{"formula": "FeSi₂Ti₂", "sg": "No. 127", "xc": "SevenNet-0 (machine-learned potential)", "lowest zone-centre optic mode frequency (negative when imaginary) [cm-1]": 109.4}
{"formula": "FeHfLiO₆Sn", "sg": "No. 146", "xc": "PET-OMat-S (machine-learned potential)", "remark": "not the ground state", "lowest zone-centre optic mode frequency (negative when imaginary) [cm-1]": 130.0}
{"formula": "PuSi3", "sg": "Pm-3m", "xc": "LDA", "remark": "not the ground state", "lowest zone-centre optic mode frequency (negative when imaginary) [cm-1]": 175.5}
{"formula": "GeO₄Zr", "sg": "No. 8", "xc": "MACE-MPA-0 (machine-learned potential)", "lowest zone-centre optic mode frequency (negative when imaginary) [cm-1]": -64.27}
{"formula": "CsNa₂P", "sg": "No. 160", "xc": "SevenNet-0 (machine-learned potential)", "lowest zone-centre optic mode frequency (negative when imaginary) [cm-1]": 47.37}
{"formula": "AgAu₅P", "sg": "No. 123", "xc": "r²SCAN", "lowest zone-centre optic mode frequency (negative when imaginary) [cm-1]": 49.29}
{"formula": "FePb₂Rh₄Zn", "sg": "No. 123", "xc": "r²SCAN", "lowest zone-centre optic mode frequency (negative when imaginary) [cm-1]": 80.63}
{"formula": "Cu₄FeNi₄", "sg": "No. 139", "xc": "PET-OMat-S (machine-learned potential)", "lowest zone-centre optic mode frequency (negative when imaginary) [cm-1]": 156.9}
{"formula": "BiInOS₂", "sg": "No. 129", "xc": "MACE-MPA-0+D3(BJ) (machine-learned potential)", "lowest zone-centre optic mode frequency (negative when imaginary) [cm-1]": 13.54}
{"formula": "HfS₃SeSn", "sg": "No. 6", "xc": "SevenNet-0+D3(BJ) (machine-learned potential)", "lowest zone-centre optic mode frequency (negative when imaginary) [cm-1]": 59.97}
{"formula": "Ta3TiC2Pb2", "sg": "P3m1", "xc": "HSEsol", "lowest zone-centre optic mode frequency (negative when imaginary) [cm-1]": 52.81}
{"formula": "CdTe₂Tl₂", "sg": "No. 11", "xc": "PET-OMat-S (machine-learned potential)", "lowest zone-centre optic mode frequency (negative when imaginary) [cm-1]": 10.74}
{"formula": "Ir₆MnTi", "sg": "No. 187", "xc": "SevenNet-0 (machine-learned potential)", "lowest zone-centre optic mode frequency (negative when imaginary) [cm-1]": 26.13}
{"formula": "TiTaCo3Ag", "sg": "R3m", "xc": "PET-OMat-S (machine-learned potential)", "lowest zone-centre optic mode frequency (negative when imaginary) [cm-1]": -65.83}
{"formula": "BaPbSe₆Ta₂", "sg": "No. 123", "xc": "GGA-PBEsol", "lowest zone-centre optic mode frequency (negative when imaginary) [cm-1]": -71.45}
{"formula": "AsSbTe₃", "sg": "No. 11", "xc": "PET-OMat-S (machine-learned potential)", "lowest zone-centre optic mode frequency (negative when imaginary) [cm-1]": 33.93}